compound, symmetry, system, method, remark, result
SrNi₂Si₂N, "Fmmm, No. 69", -, DFT (PBEsol), -, theoretical band gap Eg 0.0 eV
MgCN2, R-3m, +1% uniaxial strain along [0001], DFT (r2SCAN), without LO-TO splitting, top zone-centre optical mode 2167 1/cm
Li₂TiTeO₆, "Fm-3m, No. 225", -, DFT (r2SCAN), -, strong-absorption onset (α = 10 μm⁻¹) 3.614 eV; optical reflectance for 589 nm light 14.28 %; refractive index at 589 nm 2.215; extinction coefficient k at 589 nm 0.000; refractive index at 193 nm 1.756; extinction coefficient k at 193 nm 0.743
SrRhAs, "P6₃/mmc, No. 194", -, rSCAN, -, density of states within about 0.2 eV of the Fermi energy 0.916 states/eV per atom